Computed values

Crystal & System & Functional & Remark & Result \\
\hline
gaseous In(CF3) & name: (trifluoromethyl)indium & ωB97M-V//ωB97X-D3(BJ) & - & ground-state 2S + 1 value 1 \\
gaseous CoCp & name: (cyclopentadienyl)cobalt & ωB97M-V//ωB97X-D3(BJ) & - & ground-state 2S + 1 value 3 \\
gaseous TiClBr & name: bromochlorotitanium & ωB97M-V//ωB97X-D3(BJ) & - & ground-state 2S + 1 value 3 \\
gaseous OsO2Cl2⁻ & anion of: dichlorodioxoosmium & ωB97M-V//ωB97X-D3(BJ) & - & ground-state 2S + 1 value 2 \\
gaseous CoI(CO)⁻ & anion of: carbonyliodocobalt & ωB97M-V//ωB97X-D3(BJ) & spin-contaminated & ground-state 2S + 1 value 2 \\
gaseous Ir(NH3)⁻ & in loosely held pieces, anion of: ammineiridium & ωB97M-V//ωB97X-D3(BJ) & - & ground-state 2S + 1 value 3 \\
gaseous RuOCl3 & name: trichlorooxoruthenium & ωB97M-V//ωB97X-D3(BJ) & - & ground-state 2S + 1 value 2 \\
gaseous Mn(allyl)2 & - & ωB97M-V//PBE0-D3(BJ) & a ground state's spin is unsure & spin multiplicity of the lowest-energy spin state 4 \\
gaseous IrCp(NMe3)⁻ & rearranged, anion of: (cyclopentadienyl)(trimethylamine)iridium & ωB97M-V//ωB97X-D3(BJ) & - & ground-state 2S + 1 value 2 \\
gaseous CI⁻ & anion of: iodomethylidyne radical & ωB97M-V//ωB97X-D3(BJ) & - & ground-state 2S + 1 value 3 \\
gaseous Ir(thd)⁺ & cation of: (2,2,6,6-tetramethyl-3,5-heptanedionato)iridium & ωB97M-V//ωB97X-D3(BJ) & - & ground-state 2S + 1 value 2 \\
gaseous HfBr3⁻ & anion of: hafnium tribromide & ωB97M-V//ωB97X-D3(BJ) & - & ground-state 2S + 1 value 1 \\